- Y2CoMnO6 (space group P21/c): HSE06, of the electrons alone, at long wavelengths RI 2.298, birefringence Δn 0.058
- pyrochlore lutetium pyrogermanate: HSE06, of the electrons alone, at long wavelengths RI 1.974, birefringence Δn 0.000
- Li3BaCaPN4 (space group #4): r2SCAN, of the electrons alone, at long wavelengths RI 2.204, birefringence Δn 0.057
- Pb2Al6SnSi6O24 (space group #147): r2SCAN, of the electrons alone, at long wavelengths RI 1.709, birefringence Δn 0.003
- Ba8Ta14WTcO48 (space group P312): HSE06, on the structure from r2SCAN, of the electrons alone, at long wavelengths RI 1.888, birefringence Δn 0.227
- La2WO6 (space group #19): HSE06, of the electrons alone, at long wavelengths RI 2.024, birefringence Δn 0.027
- Sr4La2Bi2Mg3NiTa4O24 (space group #2): HSE06, on the structure from r2SCAN, of the electrons alone, at long wavelengths RI 2.062, birefringence Δn 0.058
- RaHfN2 (space group #33): r2SCAN, of the electrons alone, at long wavelengths RI 2.387, birefringence Δn 0.053
- Ca9Y2O12 (space group #12): HSE06, of the electrons alone, at long wavelengths RI 1.822, birefringence Δn 0.025
- SrIr2O6 (space group #162): HSE06, on the structure from r2SCAN, of the electrons alone, at long wavelengths RI 3.028, birefringence Δn 1.544
- BaV(PO4)2 (space group #12): HSE06, on the structure from r2SCAN+U, of the electrons alone, at long wavelengths RI 1.811, birefringence Δn 0.124
- CaTa2O6 (calcium metatantalate) (space group #62): HSE06, of the electrons alone, at long wavelengths RI 2.059, birefringence Δn 0.152
- Gd2O2(SeO4) (space group #15): HSE06, on the structure from r2SCAN, of the electrons alone, at long wavelengths RI 1.937, birefringence Δn 0.067
- BiSc3Ti5O16 (space group #12): r2SCAN, of the electrons alone, at long wavelengths RI 2.284, birefringence Δn 0.062
- Zn10Ti19O48 (space group #5): HSE06, of the electrons alone, at long wavelengths RI 2.127, birefringence Δn 0.279
- orthorhombic Y2TiO5: r2SCAN, of the electrons alone, at long wavelengths RI 2.032, birefringence Δn 0.045
- Mg2GeO4 (magnesium orthogermanate) (space group #91): HSE06, of the electrons alone, at long wavelengths RI 1.749, birefringence Δn 0.007 [measured: Mg2GeO4 (spinel, Fd-3m): refractive index = 1.768 (at 589 nm)]
- La2Si2O7 (lanthanum disilicate) (space group #14): HSE06, of the electrons alone, at long wavelengths RI 1.818, birefringence Δn 0.038 [measured: La2Si2O7 (phase not stated): refractive index = 1.762 (at 589 nm, greatest principal value)]
- CaNdNiTaO6 (space group Pc): HSE06, on the structure from r2SCAN+U, of the electrons alone, at long wavelengths RI 2.071, birefringence Δn 0.026
- half-Heusler ZrRuTe: r2SCAN, of the electrons alone, at long wavelengths RI 3.963, birefringence Δn 0.000
- BeCo2Al6O12 (space group #166): HSE06, on the structure from r2SCAN+U, of the electrons alone, at long wavelengths RI 1.783, birefringence Δn 0.014
- Ca16La7Sb8AsO48 (space group #1): r2SCANh, of the electrons alone, at long wavelengths RI 1.910, birefringence Δn 0.032
- PbLa6O4(PO4)4 (space group #2): HSE06, of the electrons alone, at long wavelengths RI 1.849, birefringence Δn 0.031
- Ca3Ga3TaSi2O14 (space group P321): r2SCAN, of the electrons alone, at long wavelengths RI 1.810, birefringence Δn 0.068